Calculations on the (100) surface plane of YbMgGe (Pnma, no. 62) (7.2 Å thick) with r²SCAN yield a surface energy σ of 1.03 J/m^2.
Calculations on Hf4Mn3Ir (Pmmm, no. 47) with HISS (remark: doubtful: the cells may be in different spin or electronic states, so their differences needn't come from the stated change) yield a net magnetic moment μ of 0.13 Bohr magnetons per atom.
Calculations on the (010) surface plane of PdCu5Zn6 (Cmmm, no. 65) (17.2 Å thick) with SG4 yield a theoretical energy gap of 0.00 eV.
With HSEsol, we obtain for a freestanding sheet of InSb2Se (R3m, no. 160) (2 layers thick) (remark: doubtful) a work function of 5.36 eV.
Calculations on a neutral Sn-on-Se antisite (site 2 of 3) in Pb3SnSe4 (Pmn21, no. 31) (32-atom supercell, elemental reference states) with GGA-PBEsol (remark: doubtful) yield a ΔE_f of 1.98 eV.
Calculations on cadmium metastannate (P21/m, no. 11) with SCAN (remark: doubtful: it includes the strain energy of another functional's geometry) yield a formation enthalpy of -1.58 eV/atom.
With HSE06, we obtain for a slab cut parallel to the (001) plane of FeCo6Ni2 (thickness: approx. 10 Å, indexing: ordered cell, substitution: Mn for outermost Co) a net magnetic moment μ of 2.24 Bohr magnetons per atom.
With r²SCAN+SOC, we obtain for a Si substitutional on Ge (site 1 of 3) in Rh5Ge7 (I4mm, no. 107) (1 of 21 replaced) (remark: doubtful: it includes the strain energy of another functional's geometry) a substitution energy of -0.22 eV.